B2Cu2SSe3 (space group C2), Te-for-S substitution, 1/4 substitution
functional: HSE06
calculated largest E_g near the Fermi energy: 2.328 eV
calculated E_gap (HOMO-LUMO): 2.328 eV

AlAs2In2P (space group P3m1)
functional: r2SCAN+D3(BJ)-ATM
calculated largest E_g near the Fermi energy: 0.946 eV
calculated E_gap (HOMO-LUMO): 0.946 eV